Computed values

crystal; symmetry; system; theory; remark; result
hydroxylated (0001) slab of wurtzite ZnO (bridging OH: 5.6 nm⁻²); -; "Cl atom (in Cl2Ga; bonded to Ga, and to Zn of the surface) of the adsorbed product of the step O-H* + GaCl3 → O-GaCl2* + HCl, surface coverage 0.92 nm⁻²"; r²SCAN on r²SCAN+rVV10 geometries; "the slab has an unscreened polarization field; the product may have lower forms"; "Cl Bader charge (ground state) -0.65 e; Bader charge of Cl with the core hole (hole charge included) 0.04 e; screening electrons gained by the adsorbate with the core hole (Bader count, which overstates charge transfer) 0.25"
FE Hf0.5Zr0.5O2(111) (Pca2_1) between (111)-oriented platinum plates with no voltage across them; -; 6 cation planes thick, ordered alloy, fcc Pt strained to fit the film, abrupt single-domain model, polarization counted from cubic fluorite, with 1/2 O added and 1/2 H added for each outermost cation at its top interface, polarized away from the top interface, planes counted from the interface that the polarization points away from; r²SCAN+rVV10; "not checked against measurements; an electrode reconstructed"; "DOS(EF) of cation plane 1 0.013 per eV per cation; DOS(EF) of cation plane 2 0.00074 per eV per cation; DOS(EF) of cation plane 3 5.1e-05 per eV per cation; DOS(EF) of cation plane 4 0.00014 per eV per cation; DOS(EF) of cation plane 5 0.0027 per eV per cation; DOS(EF) of cation plane 6 0.044 per eV per cation"
rock-salt PbSe; Fm-3m; interstitial As; r²SCAN+rVV10; -; "Bader charge on As for defect charge state q = +3 0.45 e; Bader charge on As for defect charge state q = +1 0.10 e; Bader charge on As for defect charge state q = -1 -0.35 e"
a single Cu adatom at an A step (with a square microfacet) of Zr(0001); -; -; transition-state theory on RPBE with PBEsol's prefactor; "the same calculation in r2SCAN+rVV10 missed its lab check on barriers; the program warned about an electronic state; the slab's magnetism may be an artefact; only a scale, as the barrier is under 3 kT"; "single-path rate of terrace migration by hopping at 250 °C 2.1e+11 s⁻¹; single-path rate of terrace migration by hopping at 400 °C 3.5e+11 s⁻¹"
aqueous-phase reaction between S(O)2(OH)(OOH) and GeH(OH)2(GeH3) forming H2SO4 and GeH(OH)2(OGeH3); -; un-ionized molecules at 1 M in pure water, without explicit solvation; PBE0-D3(BJ)/SMD//B3LYP-D4; checked against only a few measurements; ΔG at 25 °C -379.1 kJ mol⁻¹
(01-12)-oriented InF3 surface; -; reaction In(PEt3)* + PEt3(g) → In(PEt3)2* at a top In atom (originally bonded to 6 F), simulation cell with a 1.17 nm² cross-section parallel to the surface; rev-vdW-DF2//r²SCAN+rVV10; "not checked against measurements; a state may be metastable; crowded by its periodic images"; reaction energy of ligand uptake -0.36 eV
amorphous indium gallium oxide with an atomic In:Ga ratio of 1:5; -; "O atom (bonded to 1 In and 2 Ga; 2.61 Å from the defect) at an O vacancy holding one H (charge +1; as H on metal; the missing O was bonded to 1 In and 2 Ga; nearest metals Ga at 1.7 Å, Ga at 1.8 Å, In at 2.6 Å, Ga at 3.3 Å and In at 3.7 Å)"; HSE06 on r²SCAN geometries; "such values missed their lab check; a learned potential made the glass"; C_Q (e²qQ/h) of ¹⁷O 6.41 MHz
Se substituted for the threefold N of a dangling bond backed by two Ga and one Al, near the interface of SiO2 with the polar faces of Al0.25Ga0.75N; -; 1.1 Å inside Al0.25Ga0.75N from interface 2, SiO2/Al0.25Ga0.75N on the (000-1) N face; HISS; "one site in one model; shallow levels aren't counted; a charge that is stable in HSE06 wasn't tried in r2SCAN; its depth differs with its charge"; "most stable defect charge state with the Fermi energy at the valence-band maximum of Al0.25Ga0.75N 2 e; q(EF = E_CBM), Al0.25Ga0.75N 0.00 e"
reaction SiH2Cl2* → SiH2Cl* + Cl* on Si-terminated Mo3Si(110) precovered with 3.7 PF3 per nm²; -; 1.35 nm² of surface per periodic cell; r²SCAN+rVV10//rev-vdW-DF2; "the same calculation in rev-vdW-DF2 missed its lab check on clean surfaces' barriers; the layer rearranges into a higher form than its reference, and a lower one may exist; an adsorbed state may be short-lived"; forward activation barrier from the adsorbed reactant 0.49 eV
otherwise adsorbate-free InN(10-10) surface; -; "reaction Ga(CH3)3(g) + NH2* → NH(Ga(CH3)2)* + CH4(g) (exchange with a surface group; the two bonds swap partners) at a surface In atom, next to an H-covered N atom, in-plane cell area 1.61 nm²"; RPBE//r²SCAN+rVV10; "not checked against measurements; the surface rearranged as it relaxed"; "ΔE_ads before reaction (negative if bound) -0.46 eV; reaction energy from separated reactants to separated products -0.18 eV; product-complex energy relative to the separated reactants (products adsorbed, not yet desorbed) -0.14 eV; desorption energy of the gas-phase product -0.04 eV"
reaction 2 Ni(iPr-dad)2(g) + 6 Al(CH3)3(g) → Ni2Al3(s) + 3 AlH(CH3)2(g) + 12 CH3CCH(g) + 8 HCN(g) + 41/2 H2(g); -; iPr-dad: 1,4-diisopropyl-1,4-diazabutadiene; ωB97M-V with measured sublimation enthalpies and rev-vdW-DF2's formation energy of the solid; this method missed its lab check; ΔH_298K for the reaction 36.14 eV
Ge (germanium); -; Sn_Ge–P_Ge complex, most stable configuration of each charge state; DD-r²SCAN; -; principal value of the isotropic elastic dipole tensor, P, for q = +1 and EF = E_VBM (positive = expansive) 3.5 eV
the reaction Mo(N(CH3)2)4(NH2)* → Mo(N(CH3)2)4* + NH2* on Mo/N-terminated β-Mo2N(001); -; -; harmonic transition-state theory on optB88-vdW//rev-vdW-DF2; the same calculation in rev-vdW-DF2 missed its lab check on barriers; "200 °C forward rate constant, log10(k/s⁻¹) 4.1; 300 °C forward rate constant, log10(k/s⁻¹) 5.7; 400 °C forward rate constant, log10(k/s⁻¹) 6.9; log10 kb (s⁻¹ per site, unit coverages) at 300 °C 5.8"
4H-SiC; P63mc; Al on C's site, on the quasi-cubic site of C, net spin 1 μB at charge +4 and 2 μB at charge +3; DD-r²SCAN; "it has rearranged away from the named sites; the spin is unsure; such values missed their lab check"; "Eem for electron capture at q = +4 (vertical, if radiative) 1.98 eV; vertical photoionization energy for hole emission from charge state +4 1.52 eV"
polar orthorhombic ZrO2 (space group 29) with cation-site Sc at 12.5% and compensating O vacancies on 3.12% of the O sublattice; -; (001) epitaxial film, -2% biaxial strain, alloy modeled by one Zr28Sc4O62 SQS, polarization reversal of 32 formula units along the lowest path found without constraints; r²SCAN+rVV10; the polar phase is strongly distorted; "volume per cation at the transition state 32.79 Å^3; calculated bandgap (at the transition state) 4.18 eV"
otherwise pristine GaAs(001)-(2×4)β2; -; "reaction AsHC(CH3)3* → AsH* + H* + CH2C(CH3)2(g) (β-hydride elimination; the group's β H atom goes to a surface Ga atom that is two bonds from its site) at a threefold atom at the trench's edge and the dimer atom that it bears (Ga-AsHC(CH3)3 and As-H), cell cross-section 2.55 nm² parallel to the surface"; r²SCAN+rVV10; the reference surface relaxed to a lower form; "ΔE_ZPE of activation -0.18 eV; ZPE contribution to the reaction energy, taken to the separated products -0.20 eV"
polar orthorhombic (Pca21) HfO2 with Ca on 6.25% of the cation sites and compensating vacancies on 3.12% of the O sites; -; (111) film at +2% biaxial strain, one quasi-random Hf30Ca2O62 cell, uniform polarization reversal with oxygen crossing the cation planes, through Pbcm; r²SCAN+rVV10; "this method missed its lab check; real films switch at far lower fields"; "intrinsic coercive field from max. dE/dP along the path, forward switching 20.8 MV/cm; intrinsic coercive field for backward switching, from the steepest slope of the energy path 19.2 MV/cm"
monoclinic hafnium dioxide; -; N_i–Ti_Hf complex, μ_tot(q = 0) = 1 μB, μ_tot(q = -1) = 0 μB; DD-r²SCAN; "one charge is never the lowest (negative U); the host also self-traps holes; from an extrapolated curve; such barriers missed their lab check, and real ones can be far lower"; classical hole trapping barrier from configuration-coordinate potential energy curves, defect charge -1 before capture 0.48 eV
polar orthorhombic HfO2 (space group 29) with cation-site La at 12.5% and compensating O vacancies on 3.12% of the O sublattice; -; epitaxially strained to the (001) plane of the polar phase at -2% biaxial strain, in its own lowest-energy orientation, single Hf28La4O62 SQS; DFT (PBEsol); not checked against measurements; "shortest pseudocubic lattice parameter 4.989 angstrom; length of the middle pseudocubic axis 5.156 angstrom; max(apc, bpc, cpc) 5.309 angstrom"
gas-phase dissociative ionization e⁻ + AsMe2(OSiMe3) → AsMe(OSiMe3)⁺ + CH3 + 2 e⁻; -; -; PBE0-D3(BJ)//ωB97X-D3(BJ); not checked against measurements; reaction threshold energy from thermochemistry at 0 K 9.77 eV
the gas-phase dissociation Mg(OiPr)2⁺ → Mg(OiPr) + OiPr⁺ (rearranged); -; -; ωB97M-V//ωB97X-D3(BJ); not checked against measurements; energy change on dissociation at 0 K 0.84 eV
Ru (elemental ruthenium); P63/mmc, hexagonal; vacancy-assisted Rh migration, Ru-site substitutional–vacancy pair, vacancy also on the Ru site; RPBE on r²SCAN geometries; the same calculation in r2SCAN missed its lab check on differences between solutes; "diffusion activation energy at the equilibrium vacancy concentration 4.69 eV; activation energy of diffusion at a fixed vacancy concentration 2.04 eV"
LiF(100); -; reaction Li* + F* + iPrOH(g) → Li(OiPr)* + HF(g) at a top Li atom (originally bonded to 5 F), 1.18 nm² cell; HSE06-D3(BJ)//r²SCAN+rVV10; not checked against measurements; reaction energy of ligand uptake 0.80 eV
the aqueous cleavage of the Si-O bond of Si(OSiH3)2(OH)-OH (a cluster model of SiO2) by H3PO4 with H3O⁺; -; 3 further explicit waters, etchant at 1 mol/L, its parts already together, associative path; ωB97M-V/SMD//B3LYP-D4; this method missed its lab check; "in vacuo electronic energy contribution to the free energy of activation at 25 °C -54.9 kJ mol⁻¹; solvation contribution to the Gibbs free energy of activation (implicit solvent, 25 °C) 44.8 kJ mol⁻¹; ZPE contribution to ΔG‡ at 25 °C 16.4 kJ mol⁻¹; thermal correction to ΔH‡ at 25 °C (ZPE not included) -1.9 kJ mol⁻¹; −TΔ‡S (25 °C) 64.4 kJ mol⁻¹"
the aqueous cleavage of the Ga-N bond of GaCl2(H2O)-NHGa(OH)2(H2O) (a cluster model of GaN) by acid hydrolysis with H3O⁺; -; 3 further explicit waters, etchant at 1 mol/L, hydrolysis; ωB97M-V/SMD//B3LYP-D4; "this method missed its lab check; the metal has fewer neighbors than in many solids, so may react far more easily than its film; the metal may hold too few waters; ωB97M-V's barriers on metals are below measured ones; forms with a further bridge, which can be much lower, were left out"; "in vacuo electronic energy contribution to the free energy of activation at 25 °C 155.6 kJ mol⁻¹; solvation contribution to the Gibbs free energy of activation (implicit solvent, 25 °C) -80.9 kJ mol⁻¹; ZPE contribution to ΔG‡ at 25 °C -5.6 kJ mol⁻¹; thermal correction to ΔH‡ at 25 °C (ZPE not included) -1.7 kJ mol⁻¹; −TΔ‡S (25 °C) 3.7 kJ mol⁻¹"
amorphous gallium zinc oxide with an atomic Ga:Zn ratio of 1:1; -; "Ga atom (bonded to 4 O; 3.19 Å from the defect) at an O vacancy holding one H (charge +1; as H on metal; the missing O was bonded to 2 Ga and 1 Zn; nearest metals Ga at 1.8 Å, Zn at 2.1 Å, Ga at 2.8 Å, Zn at 2.9 Å and Ga at 3.2 Å)"; r2SCAN meta-GGA; "not checked against measurements; a learned potential made the glass; without the cell's charged background, about 0.2 eV higher per unit of positive charge; with the core hole its sign may differ"; "initial-state ΔBE(Ga 1s) vs. the Ga mean in the defect-free film 0.08 eV; ΔEB(Ga 1s, initial state) with respect to the same site in the defect-free cell 0.10 eV"
isolated Bi adatom at the B-type step (triangular microfacet) on Rh(111); -; -; transition-state theory on r²SCAN+rVV10 with PBEsol's prefactor; "this method missed its lab check on barriers; the slab's magnetism may be an artefact"; "hopping rate per path for step descent at 25 °C 4.3 s⁻¹; hopping rate per path for step descent at 100 °C 860 s⁻¹; hopping rate per path for step descent at 250 °C 360000 s⁻¹; hopping rate per path for step descent at 400 °C 1e+07 s⁻¹"
V_O–N complex near the a-ZrO2/a-Al2O3 interface; -; 0.1 Å from interface 1 on the amorphous Al2O3 side; HISS; "one site in one model; not checked against measurements"; "nitrogen binding energy (positive when bound, relative to the free atom) for a charge-conserving reaction at q = +1 4.53 eV; nitrogen binding energy (positive when bound, relative to the free atom) for a charge-conserving reaction at q = 0 6.50 eV; nitrogen binding energy (positive when bound, relative to the free atom) for a charge-conserving reaction at q = -1 8.75 eV; N binding energy with EF at the conduction band edge of a-ZrO2 (free-atom reference, positive = bound) 8.75 eV"
a free-standing (0001) film of 4 cation layers cut from hexagonal (P-3m1) La2O3; -; indexed on a 3.9 × 3.9 × 6.1 Å cell, 2×2 cell, with 1 H2O taken up on each face per 53 Å² cell; r²SCAN+rVV10; "not checked against measurements; it may have no barrier to the lower form; only metastable"; "Δd_1,2/d_bulk (cation layers counted from the surface, average of both surfaces) 0.2 %; Δd_2,3/d_bulk (cation layers counted from the surface, average of both surfaces) 2.0 %"
α-cristobalite SiO2(101) slab with 4.9 single Si–OH groups per square nanometer of surface; -; "reaction Zn-O-H* + SiH(NMe2)3 → Zn-O-SiH(NMe2)2* + HNMe2 (next cycle's ligand exchange; following O-H* + ZnMe2 → O-ZnMe* + CH4 and then O-ZnMe* + H2O → O-Zn(OH)* + CH4; the grafted Zn is bonded to one O and one OH of the surface), calculated in a cell of 1.63 square nanometers"; HSE06-D3(BJ)//r²SCAN+rVV10 with a ωB97M-V cluster correction; "r2SCAN+rVV10 missed its lab check on barriers; a higher saddle may lie on the way; the barrier may be largely the molecule's release from another site; the reference surface relaxed to a lower form"; ETS relative to the separated reactants -0.73 eV
bare Ir(111); -; "N atom (bonded to 2 C and W, and to Ir of the surface; one of 2 alike) of intact adsorbed W(NtBu)2(NMe2)2, coverage 0.63 per nm²"; r²SCAN+rVV10; -; "d(N–C) 1.47 angstrom; d(N–W) 2.22 angstrom; N–Ir bond length to the surface 2.13 angstrom; vertical position with respect to the top non-H surface atom prior to adsorption 2.2 angstrom"
bixbyite yttrium(III) oxide; -; N_O–Ca_Y complex, charge -1, spin 1/2, on the Y site with 6 O at a mean 2.28 Å, about C1 symmetry, nucleus: Y with 5 O at 2.25 to 2.37 Å and 1 N at 2.30 Å, 2.3 Å from the atom with the most spin; PBEsol on HSE06 geometries; -; integrated spin magnetization in the atom's Voronoi volume -0.003 electrons